Simulation summary

An atomically thin sheet of CuV2F12 was studied in HISS, where its electron affinity equals 6.54 eV. the monoclinic Na2HgF4(001) surface (C2/m, monoclinic) (15.3 Å thin film) was studied in vdW-DF3-opt2, where its electron affinity equals 4.30 eV. A thin film exposing the (110) face of LaCN2F (≈13-Å-thick layer with the outermost F substituted by Cl, indices in the ordered crystal's lattice basis) was studied in DFT (r2SCAN), where its electron affinity equals 3.15 eV. The (010) surface of MgCd2Se3 (Imm2) (19.2 Å film) was studied in hybrid DFT (HSE06), where its electron affinity equals 4.18 eV. A sheet of Bi2SSeI2 (Pm) (3 layers) was studied in TASK (remark: doubtful), where its electron affinity equals 3.88 eV. Within r2SCAN+rVV10, the monoclinic Rb2Cu2ZrS4(010) surface (C2/m, monoclinic) (3.8 Å thin film) is found to have an electron affinity of 1.73 eV. the orthorhombic Ga5P2Sb3(100) surface (Imm2, orthorhombic) (8.3 Å thin film) was studied in hybrid DFT (HSE06), where its electron affinity equals 3.79 eV. An atomically thin sheet of monoclinic NiS2 (P2_1/c, monoclinic) (layer count 4) was studied in optB88-vdW, where its electron affinity equals 4.87 eV. Within DFT (PBEsol), the orthorhombic Ga2BiSbO8(010) surface (Cmmm, orthorhombic) (10.0 Å thin film) is found to have an electron affinity of 7.12 eV. An atomically thin sheet of monoclinic ZrSn2S4Se2 (C2/m, monoclinic) (layer count 2) was studied in HSE06+D3, where its electron affinity equals 5.46 eV. Within DFT (PBEsol), the (11-20) surface of InGa4PSb4 (R3m) (8.6 Å film) is found to have an electron affinity of 4.04 eV. A sheet of YHBrI (R3m) (2 layers) was studied in rev-vdW-DF2 (remark: doubtful), where its electron affinity equals 3.31 eV. the monoclinic ScNbO4(110) surface (C2/c, monoclinic) (9.0 Å thin film) was studied in DFT (r2SCAN), where its electron affinity equals 2.74 eV. the rhombohedral Tl2MnGeCl6(10-10) surface (R-3, rhombohedral) (8.3 Å thin film) was studied in DFT (PBEsol) (remark: not the ground state), where its electron affinity equals 3.51 eV. Within HSEsol, an atomically thin sheet of monoclinic NbTeSeI2 (C2/m, monoclinic) (1 ML) is found to have an electron affinity of 3.56 eV. An atomically thin sheet of trigonal GaAlSeS (P-3m1, trigonal) (layer count 4) was studied in r2SCAN+D3(BJ), where its electron affinity equals 4.44 eV. Within HSE03, the monoclinic Ba2ThAg2Se5(100) surface (C2/m, monoclinic) (12.7 Å thin film) is found to have an electron affinity of 3.01 eV. Within HSE12, the orthorhombic Al5NP3As(010) surface (Imm2, orthorhombic) (7.5 Å thin film) is found to have an electron affinity of 3.82 eV. An atomically thin sheet of monoclinic CaPb2Br6 (C2/m, monoclinic) (1 ML) was studied in DFT (LDA), where its electron affinity equals 4.17 eV. the orthorhombic FrCuO2(100) surface (Cmcm, orthorhombic) (8.2 Å thin film) was studied in DFT (r2SCAN), where its electron affinity equals 2.88 eV. The (010) surface of BaScAuS3 (P21/m) (9.8 Å film) was studied in HISS, where its electron affinity equals 3.40 eV. Within DFT (r2SCAN), the trigonal KMnVF6(11-20) surface (P312, trigonal) (10.9 Å thin film) is found to have an electron affinity of 4.23 eV. the monoclinic B5As3Sb2(100) surface (C2, monoclinic) (11.7 Å thin film) was studied in DFT (r2SCAN), where its electron affinity equals 5.05 eV. the monoclinic InGa2Al3P6(100) surface (C2, monoclinic) (17.6 Å thin film) was studied in MS-PBEl, where its electron affinity equals 4.18 eV. the orthorhombic NaIn2I3(001) surface (Immm, orthorhombic) (14.3 Å thin film) was studied in TM, where its electron affinity equals 3.15 eV. Within DFT (r2SCAN), the tetragonal Zn4STe3(100) surface (I-42m, tetragonal) (11.8 Å thin film) is found to have an electron affinity of 3.54 eV. the orthorhombic K3H2F(100) surface (Immm, orthorhombic) (9.7 Å thin film) was studied in SCAN+rVV10, where its electron affinity equals 0.52 eV. Within DFT (r2SCAN), the monoclinic Ag2CdSiSeTe3(010) surface (Cm, monoclinic) (17.5 Å thin film) is found to have an electron affinity of 4.40 eV. The (001) surface of NaCdAs (Pnma) (8.0 Å film) was studied in DFT (r2SCAN), where its electron affinity equals 2.77 eV. A sheet of ScAlCl6 (R3) (1 layer) was studied in DFT (r2SCAN), where its electron affinity equals 4.01 eV. Ga substituting for Al in a sheet of AlAsSiS (1 in 12) was studied in DFT (LDA) (remark: doubtful), where its electron affinity equals 3.95 eV. Within HISS, the monoclinic InGaS2(100) surface (C2/c, monoclinic) (11.7 Å thin film) is found to have an electron affinity of 5.04 eV.